formula, system, method, remark, activation barrier from the separately adsorbed reactants [eV], reverse activation barrier from the separately adsorbed products [eV], "energy of the transition state less that on the clean surface, both relative to the gas [eV]"
reaction of adsorbed N₂H₄ with adsorbed O to give adsorbed NH₂NH and adsorbed OH on Ru(0001) pre-covered with 11.8 O atoms per nm², supercell area of 1.02 nm², r2SCAN+rVV10//rev-vdW-DF2, "the same calculation in rev-vdW-DF2 missed its lab check on clean surfaces' barriers; the barrier may be too low, as DFT didn't follow the whole path", 0.94, 1.34, 1.78